First-principles data

When a (0 0 1)-oriented surface of cadmium metastannate (CdSnO3) (C2/m, no. 12) (thickness t = 21.1 Å) is calculated with DFT-PBE, the electron affinity is 6.01 eV.
We ran DFT (LDA) on the bct carbon (1 0 1) surface (I4/mmm, no. 139) (H-passivated thin film, t = 8.6 Å) and found that its electron affinity is 1.11 eV.
When the InGaN2 (0 1 0) surface (Cm, no. 8) (thickness t = 8.4 Å) is calculated with PBE0@PBE, the electron affinity is 4.16 eV.
When a (1 1 0)-oriented surface of indium(III) antimonide (InSb) (thickness t = 11.7 Å) is calculated with DFT-HSE06, the electron affinity is 3.83 eV. In experiments on it, the electron affinity is 4.59 eV (single crystal, (110) face, photoelectric threshold minus gap).